Computed values

At the HSE06 level, a S–Hf defect pair (S_N–Hf_Al) in wurtzite AlN (charge +1, spin 1/2, about Cs symmetry, nucleus: S with 3 Al at 2.21 Å and 1 Hf at 2.41 Å, part of the defect, 2.41 Å from the atom with the most spin) shows a quadrupole coupling eQVzz/h of ³³S of 1.99 MHz, a field-gradient asymmetry η of 0.21, a net spin on the atom (in its Voronoi cell) of 0.079 electrons, a net s spin on the atom (in its PAW sphere) of -0.003 electrons, a net p spin on the atom (in its PAW sphere) of -0.011 electrons and a net d spin on the atom (in its PAW sphere) of 0.024 electrons. According to PBEsol, the band of the rock of CH3 bonded to N (mixed with the antisymmetric N-C stretch of CH3 bonded to N; bend of OH bonded to Si; the 3rd highest in wavenumber of 3 such; one mode per cell) at the reacting site before the step O-Mo(NMe2)3* → O-MoH(NMe2)2* + MeN=CH2 (earlier: Mo(NMe2)4 binds at O-H and loses NMe2 as HNMe2) on α-cristobalite SiO2(101) with 4.9 single silanols per nm² (1.6 nm² cell) (remark: not checked against measurements) has an infrared intensity (per cell, field normal to the surface) of 1.2 km/mol. At the ωB97X-D3(BJ) level, gaseous ZrCl4(NCMe)⁻ (doublet, rearranged, anion of: (acetonitrile)tetrachlorozirconium) shows a shortest Zr-Cl distance of 2.401 Å and a Zr-N distance of 2.326 Å. At the r2SCAN+rVV10//rev-vdW-DF2 level, the reaction Rh(EtCp)(cod)* → Rh(EtCp)* + cod* on Rh(211) (cod: 1,5-cyclooctadiene) (remark: the same calculation in rev-vdW-DF2 missed its lab check; an adsorbate's ring lies on the surface, and has nearly left its metal; the barrier may be far too high, as the path may not begin at the reactant's lowest pose; DFT didn't follow the whole path; the slab's lower magnetic state isn't used) shows an activation barrier from the adsorbed reactant of 0.47 eV. At the HSE06 on r2SCAN geometries level, a Zn atom (bonded to 3 O and 1 H; to 4 O without the defect; 1.94 Å from the defect) at an O vacancy holding two H (charge +2; as one H on metal and a hydroxyl; the missing O was bonded to 1 In and 3 Zn; nearest metals In at 1.9 Å, Zn at 2.2 Å, Zn at 2.2 Å, Zn at 2.3 Å and In at 3.3 Å) in amorphous In-Zn oxide (In:Zn = 1:3) (remark: such values missed their lab check; a learned potential made the glass) shows a quadrupole coupling C_Q of ⁶⁷Zn of 34.5 MHz. According to PBE0-D3(BJ) on r2SCAN+rVV10 geometries, the reaction Te-O + HF → Te-F + H-O of one molecule with one Te-O bond in TeO2 with an amorphous structure (breaking one 2.13 Å bond, chosen for its low saddle-point energy, between an attacked Te with 4 O ligands and a leaving O linking 2 Te at an angle of 112°) (remark: a learned potential made the glass) has a calculated gap of the cell at Γ (before the molecule comes) of 4.68 eV. According to optB88-vdW//rev-vdW-DF2, CH3CH(CH3)OH* → CH3CH(CH2)OH* + H* on Mo(110) precovered with 1.7 C6H6/nm² (surface cell area 1.75 nm²) (remark: the same calculation in rev-vdW-DF2 missed its lab check on clean surfaces' barriers; any barrier to entering the layer is left out) has an energy of the transition state relative to the gas-phase reactant of 0.09 eV. According to LAK on r2SCAN geometries, a Ga atom (bonded to 4 O; 3.34 Å from the defect) at interstitial H (charge -1; as H on metal; nearest metals Ga at 1.7 Å, Zn at 1.9 Å, Zn at 2.6 Å, Ga at 3.1 Å and Ga at 3.3 Å) in In-Ga-Zn oxide (amorphous, 1:4:1 metal atomic ratio) (remark: such values missed their lab check; a learned potential made the glass; usually not the lowest form at this charge) has a quadrupole coupling C_Q of ⁷¹Ga of 10.4 MHz. According to HSE06, Si on C's site next to a vacancy of C in C [Fd-3m] (net spin 1 μB at charge -1 and 0 μB at charge -2) has a mass-weighted displacement ΔQ between the charge states (-1/-2) of 0.26 amu^½ Å and a largest displacement of an atom between the charge states (-1/-2) of 0.04 Å. At the LAK on r2SCAN geometries level, a Ga atom (bonded to 4 O; 3.16 Å from the defect) at an O vacancy holding two H (charge 0; as two H on metals; the missing O was bonded to 1 In and 2 Ga; nearest metals Ga at 2.1 Å, In at 2.1 Å, Ga at 2.4 Å, Ga at 3.2 Å and In at 3.7 Å) in amorphous In-Ga-Zn oxide (In:Ga:Zn = 3:2:1) (remark: such values missed their lab check; a learned potential made the glass) shows a quadrupole coupling C_Q of ⁷¹Ga of 22.2 MHz. At the RPBE ΔSCF on r2SCAN+rVV10 geometries level, an F atom (bonded to Ti of the surface) of reacted NF3 (split into F2HN (with H from the slab, with no bond to the surface) and F (on Ti)) on TiN(111), with a full layer of NH in the places of the next N (coverage 1.08 per nm²) (remark: its lab check passed, but had no case like this; an idealized termination; other products may be lower) shows a core-level F 1s binding energy (from the Fermi level, calibrated to one measured line) of 684.91 eV. At the r2SCAN ΔSCF on r2SCAN+rVV10 geometries level, a Si atom (in Cl2HSi; bonded to H and 2 Cl, and to N of the surface) of reacted SiHCl3 (split into Cl2HSi (on Ga and N) and Cl (on Ga)) on clean (10-10)-oriented GaN surface (coverage = 1.01/nm2) (remark: its lab check passed, but had no case like this; other products may be lower) shows a core-level Si 2p3/2 binding energy (from the vacuum level of the adsorbate-free surface, calibrated to one measured line) of 107.52 eV.